1. Ti3Ga2N (P4132), (001) surface, 8.5 Å film: DFT (r2SCAN) work function 3.78 eV